RPBE predicts that Ni substituting for Si at the (111) twin boundary in MnP-type NiSi (0.88 solute atoms per nm²) (remark: not checked against measurements) has a segregation energy at the most favourable site relative to the corresponding bulk NiSi site, negative if bound of -0.89 eV.